compound	symmetry	case	functional	result	measured
Li2SnGeAs2	P1, #1	-	DFT-PBEsol	density 4.901 g/cm³; mean distance to the nearest neighbour 2.623 Å; lattice constant a 3.796 Å; lattice constant b 5.317 Å; lattice constant c 6.927 Å; mean distance from the Li site to its 4 nearest neighbours 2.763 Å	-
lithium metagermanate	Cc, #9	-	DFT-r2SCAN	density 3.537 g/cm³; mean distance to the nearest neighbour 1.799 Å; lattice constant a 5.369 Å; lattice constant b 9.439 Å; lattice constant c 5.222 Å; β of the conventional cell 107.4 °	Li2GeO3 (Cmc21): density = 3.5 g/cm³ (single crystal, 293 K, ultrasonic velocity)
L12 PtNi3	Pm-3m, #221	+1% equibiaxial strain in (110)	DFT-r2SCAN	density 12.81 g/cm³; mean distance to the nearest neighbour 2.541 Å; shortest distance from Pt to its first shell of neighbours 2.541 Å; longest distance from Pt to its first shell of neighbours 2.587 Å; strain normal to the (110) plane -0.798 %	-
Al-Ru-Ga compound Al2RuGa3	R-3m, #166	-	DFT-PBEsol	density 6.530 g/cm³; mean distance to the nearest neighbour 2.629 Å; lattice constant a 5.153 Å; lattice constant c 12.08 Å; mean distance from the Al site to its 16 nearest neighbours 3.012 Å	-